Crystal & Case & Functional & Remark & Si-F distance at the transition state (a bond that the reaction forms) [Å] & F-H distance at the transition state (a bond that the reaction forms) [Å] & O-H distance at the transition state (a bond that the reaction forms) [Å] & F-H distance at the transition state (a bond that the reaction breaks, shorter of two) [Å] & F-H distance at the transition state (a bond that the reaction breaks, longer of two) [Å] & Si-O distance at the transition state (a bond that the reaction breaks) [Å] \\
\hline
a-SiO$_2$ slab carrying 1.4 free OH per nm² of surface & etch step (*O)SiF3 + HF(g) + HF(g) → *OH + HF(g) + SiF4(g) (HF breaking the last Si-O back bond, with a second HF as the proton's relay; once the site has reacted with 2 HF), initial d(Si-F) = 1.56, 1.57, 1.58 Å and d(Si-O) = 1.59 Å at the reacting Si, 1.59 Å bond broken, cell area 1.45 nm² & r2SCAN+rVV10 & one patch of a glass that a learned potential made; one site of one small amorphous model; the surface is metastable, as it has a lower form & 1.87 & 1.15 & 1.23 & 1.13 & 1.13 & 1.72 \\